DFT results

amorphous Al2O3 film between (110)-oriented molybdenum electrodes, model's 4 Al atoms bonded to three O and two Mo in the amorphous Al2O3 in a stack
functional: PBEsol on r2SCAN geometries
remark: atoms' shifts narrowly missed their lab check; one small model of the interface; the stack has a lower, rebuilt form; the shift's zero is unsure by a few tenths of an eV; the frozen core made Al's shifts 12% off in test molecules
average initial-state contribution to the Al 2p binding-energy shift, measured from the mean line 3 to 5.5 Å into the amorphous Al2O3 from the metal: -0.27 eV
Al 2p ΔBE (initial state, min) vs. the a-Al2O3 average at 3–5.5 Å from the metal: -0.63 eV
highest initial-state Al 2p chemical shift referenced to the mean peak position in amorphous Al2O3 between 3 and 5.5 Å from the metal: 0.19 eV